DFT results

Q: What does PBEsol give for PbSn4Te5 (I4/m)?
A: The heat of formation is -0.31 eV atom⁻¹.

Q: What does r²SCAN+SOC give for Ag5Au3Hf2 (Amm2) (remark: doubtful: it includes the strain energy of another functional's geometry)?
A: The heat of formation is -0.11 eV atom⁻¹.

Task: estimate the r²SCAN+D3(BJ)-ATM result for Ge3MgO12Zn5 (P1) (remark: doubtful: it includes the strain energy of another functional's geometry).
Answer: heat of formation -1.88 eV atom⁻¹

Task: estimate the r²SCAN+D3(BJ) result for BLiSe2 (I-42d) (remark: doubtful: it includes the strain energy of another functional's geometry).
Answer: heat of formation -0.67 eV atom⁻¹

Q: What does HSE06 give for AlC2HfTa2 (P63/mmc)?
A: The heat of formation is -0.80 eV atom⁻¹.

Task: estimate the PBEsol result for HfZrTi6Pd8In4Sb4 (C2).
Answer: heat of formation -0.59 eV atom⁻¹

Q: What does r2SCAN give for Li2NbO16Ta5 (Pc)?
A: The heat of formation is -3.01 eV atom⁻¹.

Task: estimate the PET-OMat-S (machine-learned potential) result for HfN5Ti2Zr2 (Immm).
Answer: heat of formation -1.76 eV atom⁻¹

Q: What does r2SCAN give for ordered PbS0.75Te0.25 (Fmmm)?
A: The heat of formation is -0.59 eV atom⁻¹.

Task: estimate the HSE06 result for Co2Ge2La2N (C2/m) (remark: doubtful: it includes the strain energy of another functional's geometry).
Answer: heat of formation -0.53 eV atom⁻¹

Task: estimate the LDA result for Mg2Zn4Se2S3Te (Cm) (remark: doubtful: it includes the strain energy of another functional's geometry).
Answer: heat of formation -0.85 eV atom⁻¹

Task: estimate the PBEsol result for Al3Ga2La3O14Sn (P321).
Answer: heat of formation -2.86 eV atom⁻¹

Experiment gives Cl6Cs2Th (P-3m1) a formation enthalpy of -508.7 kcal/mol, or -2.451 eV/atom (298 K, solution calorimetry).
Q: What does PBEsol give for Cl6Cs2Th (Fm-3m)?
A: The heat of formation is -2.21 eV atom⁻¹.

Task: estimate the HSE06 result for Bi4O3STe2 (C222) (remark: doubtful: it includes the strain energy of another functional's geometry).
Answer: heat of formation -0.57 eV atom⁻¹

Task: estimate the LDA result for CdHg3S2Te2 (Amm2) (remark: doubtful: it includes the strain energy of another functional's geometry).
Answer: heat of formation -0.21 eV atom⁻¹

In experiments on GaMg2 (P-62c), the formation enthalpy is -35.1 kJ/mol (referred to solid Mg and solid Ga).
Q: What does LDA give for GaMg2 (P-62m) (remark: doubtful: it includes the strain energy of another functional's geometry)?
A: The heat of formation is -0.16 eV atom⁻¹.

Q: What does PBEsol give for SrThCl6 (R-3)?
A: The heat of formation is -2.29 eV atom⁻¹.

Q: What does HSE06 give for Fe6Ge2P (P-62m) (remark: doubtful: it includes the strain energy of another functional's geometry)?
A: The heat of formation is -0.03 eV atom⁻¹.

Q: What does SCAN+rVV10 give for Bi4La3Li3 (I-43d)?
A: The heat of formation is -0.87 eV atom⁻¹.

Q: What does r2SCAN give for LuBiO2 (R-3m)?
A: The heat of formation is -2.60 eV atom⁻¹.

Q: What does HSE06+D3(BJ) give for a sheet of Sn2Se3 (tin sesquiselenide) (P-3m1) (1-layer-thick film) (remark: doubtful: it includes the strain energy of another functional's geometry)?
A: The heat of formation is -0.33 eV atom⁻¹.

Task: estimate the r2SCAN result for Ga6La3ScY5 (F222).
Answer: heat of formation -0.53 eV atom⁻¹

Task: estimate the MS1 result for Ca2LaInSeS3 (Pm).
Answer: heat of formation -1.79 eV atom⁻¹

Q: What does r2SCAN give for ordered Ta1.5Nb2.5Si3 (Amm2)?
A: The heat of formation is -0.36 eV atom⁻¹.